When In$_2$CrO$_3$ in P1, No. 1 is calculated with r2SCAN+U, the energy of formation is -1.73 eV/atom.
When K$_3$Na$_2$SiP$_3$ in P2$_1$/c, No. 14 is calculated with r2SCAN meta-GGA, the energy of formation is -0.51 eV/atom.